Calculated properties

compound; space group; case; theory; computed bandgap energy [eV]
Ge5C7; Cm, monoclinic; under biaxial strain of -1.2% in the (001) plane; LDA; 0.0